* monoclinic Ti2NbCo4Al5 (Pm, no. 6), -1.5% biaxial strain parallel to (100): rVV10 density of states within about 0.4 eV of the Fermi energy 0.777 states/eV per atom